First-principles data

We ran DFT (LDA) on cubic Ni4PdMn (space group F-43m, #216) (noncollinear tetrahedral spin configuration) and found that its total magnetic moment per atom is 0.00 Bohr magnetons per atom.

When monoclinic Pt7Co6Fe (space group C2/m, #12) (+2% equibiaxial strain in (001)) is calculated with PET-OMat-S (machine-learned potential), the V/N is 13.8 A^3/atom.

We ran vdW-DF2 on C5H10N2O5 (space group C2/c) (at 1.5 GPa) (remark: doubtful) and found that its electron effective mass m* is 5.80 m_0.

When tetragonal PtCo2CrN (space group P4/mmm, #123) is calculated with SevenNet-l3i5 (machine-learned potential), the bulk modulus is 251 GPa.